r2SCAN with a full core hole predicts that an O atom (neighbours Ga at 1.90 Å (which has 4 O), Ga at 1.97 Å (4 O), Zn at 2.09 Å (4 O), In at 2.36 Å (5 O)) in amorphous InGaZnO4 of low density (5.53 g/cm³) (defect-free, quenched sample 8, 1 eV broadening, energy scale calibrated to ZnO's measured peak) (remark: such values missed their lab check; a learned potential made the glass) has an O K-edge onset energy (σ = 0.25 Mb) of 532.96 eV, an E_centroid (O K-edge XAS, 528–548 eV) of 538.51 eV, an O K-edge NEXAFS peak position (1st of 3) of 534.6 eV, an O K-edge absorption peak energy (2nd of 3 peaks) of 537.3 eV and an O K-edge photoabsorption peak location (no. 3 of 3) of 542.2 eV.
HSE06 on r2SCAN+rVV10 geometries gives AlN:Mg,Si (16.7 and 16.7 cat%, respectively), layered hexagonal structure with the layers fixed flat (pinned to the wurtzite polymorph's (0001) surface mesh, biaxial in-plane strain of +1%, cation disorder from a single Al32Mg8Si8N48 SQS) (remark: this method missed its lab check) a calculated energy gap (counting any defect levels) of 4.28 eV.
r2SCAN predicts that H at an interstitial site complexed with the O vacancy (H_i–V_O) in zircon (ZrSiO4) (charge -3, C1 symmetry, local vibrational mode: the 3rd highest of 3, in a phonon gap) (remark: may lie within the host's longitudinal optical band) has a proportion of the vibrational mode's kinetic energy localised on the hydrogen of the defect of 0.55, a fraction of the mode's kinetic energy on a nearby O atom (larger contribution of 2 such atoms) of 0.14, a squared amplitude of the normalized mass-weighted eigenvector on a nearby O atom (smaller value of 2 such atoms) of 0.12, a fraction of the mode's kinetic energy on one O atom 2.16 Å from the defect H atom of 0.05 and a tilt of the defect H atom's oscillation direction away from the c-axis of 25 deg.
r2SCAN predicts that the O self-interstitial (O_i) in hexagonal La2O3 (space group P-3m1, no. 164) (net spin moment: 1 μB for charge +1, 0 μB for charge 0) (remark: one charge is never the lowest (negative U); one charge would lose its carrier to a band; from an extrapolated curve; such values missed their lab check) has a Franck–Condon energy EFC in final charge state +1, from the ground-state geometry of initial charge state 0 of 0.59 eV and a Huang–Rhys factor on the q = +1 potential energy surface, starting from the q = 0 structure of 27.